Compound, Space group, Method, Result
Y3Co2Ge4, "C2/m, no. 12", DFT-r2SCAN, maximum ρλ over the transport axes 210 ×10⁻¹⁶ Ω m²
TaNiSe3, "Ama2, no. 40", r²SCAN+rVV10, maximum ρλ over the transport axes 91.8 ×10⁻¹⁶ Ω m²
Sc3IrGe3, "Pnma, no. 62", DFT-r2SCAN, maximum ρλ over the transport axes 56.8 ×10⁻¹⁶ Ω m²
Nb3In, "P4/mmm, no. 123", DFT-r2SCAN, maximum ρλ over the transport axes 20.4 ×10⁻¹⁶ Ω m²
Ti6Ru5Ga, "Immm, no. 71", DFT-r2SCAN, maximum ρλ over the transport axes 33.4 ×10⁻¹⁶ Ω m²
LaCrB4, "Pbam, no. 55", DFT-r2SCAN, maximum ρλ over the transport axes 269 ×10⁻¹⁶ Ω m²
La3Pd, Cmcm, DFT-r2SCAN, maximum ρλ over the transport axes 21.3 ×10⁻¹⁶ Ω m²; spin polarization of the current 15 %
MgIn6Sn2, "P-3m1, no. 164", DFT-r2SCAN, maximum ρλ over the transport axes 30.9 ×10⁻¹⁶ Ω m²
La2RhSn6, "Amm2, no. 38", DFT-r2SCAN, maximum ρλ over the transport axes 116 ×10⁻¹⁶ Ω m²
NbV4Ru5, "P4/mmm, no. 123", DFT-r2SCAN, maximum ρλ over the transport axes 54.7 ×10⁻¹⁶ Ω m²
Li2ScTiS4, "P2/m, no. 10", DFT-r2SCAN, maximum ρλ over the transport axes 350 ×10⁻¹⁶ Ω m²; spin polarization of the current 100 %
Y5Ni2Se2, "Cmce, no. 64", DFT-r2SCAN, maximum ρλ over the transport axes 60.5 ×10⁻¹⁶ Ω m²
ZrBi2, "I4/mcm, no. 140", r²SCAN+rVV10, maximum ρλ over the transport axes 75.1 ×10⁻¹⁶ Ω m²
AgNbS2, P63/mmc, DFT-r2SCAN, maximum ρλ over the transport axes 256 ×10⁻¹⁶ Ω m²
LaCdSnH, "P4/nmm, no. 129", DFT-r2SCAN, maximum ρλ over the transport axes 170 ×10⁻¹⁶ Ω m²
LaNiZnGa2, "Imm2, no. 44", DFT-r2SCAN, maximum ρλ over the transport axes 16.5 ×10⁻¹⁶ Ω m²
La2Ir3Ge5, "Ibam, no. 72", DFT-r2SCAN, maximum ρλ over the transport axes 36.3 ×10⁻¹⁶ Ω m²
Ba3Pt7B2, R-3m, DFT-r2SCAN, maximum ρλ over the transport axes 45.1 ×10⁻¹⁶ Ω m²
Rb3CuMn2Br9, P-3m1, r²SCAN+U+rVV10, maximum ρλ over the transport axes 165 ×10⁻¹⁶ Ω m²; spin polarization of the current 100 %
CaZnGe2, "P2_1/m, no. 11", DFT-r2SCAN, maximum ρλ over the transport axes 41.1 ×10⁻¹⁶ Ω m²
Sc5Rh2Ga5, "Immm, no. 71", DFT-r2SCAN, maximum ρλ over the transport axes 32.5 ×10⁻¹⁶ Ω m²
TiNi2Ga2, "Pmmn, no. 59", DFT-r2SCAN, maximum ρλ over the transport axes 60.7 ×10⁻¹⁶ Ω m²
CoZnSb6, "C2/m, no. 12", r²SCAN+rVV10, maximum ρλ over the transport axes 49.6 ×10⁻¹⁶ Ω m²
LaPd2BiAs, "P4/nmm, no. 129", DFT-r2SCAN, maximum ρλ over the transport axes 53.0 ×10⁻¹⁶ Ω m²
Mg6PdBi3, "P2_1/m, no. 11", r²SCAN+rVV10, maximum ρλ over the transport axes 344 ×10⁻¹⁶ Ω m²
Sr2Pt4Zn3Si, "P-4m2, no. 115", DFT-r2SCAN, maximum ρλ over the transport axes 34.5 ×10⁻¹⁶ Ω m²
ordered NiGa0.75Al0.25, "R3, no. 146", DFT-r2SCAN, maximum ρλ over the transport axes 20.6 ×10⁻¹⁶ Ω m²
U6Ni, "I4/mcm, no. 140", DFT-r2SCAN, maximum ρλ over the transport axes 18.6 ×10⁻¹⁶ Ω m²; spin polarization of the current -1 %
Ca2Au15Bi2, "R-3m, no. 166", DFT-r2SCAN, maximum ρλ over the transport axes 26.1 ×10⁻¹⁶ Ω m²
Ca5Cu, "Pmma, no. 51", DFT-r2SCAN, maximum ρλ over the transport axes 32.7 ×10⁻¹⁶ Ω m²; spin polarization of the current 14 %
Sr2Mg3, Cmce, DFT-r2SCAN, maximum ρλ over the transport axes 29.3 ×10⁻¹⁶ Ω m²
V3W4Cr, "P4/mmm, no. 123", DFT-r2SCAN, maximum ρλ over the transport axes 11.5 ×10⁻¹⁶ Ω m²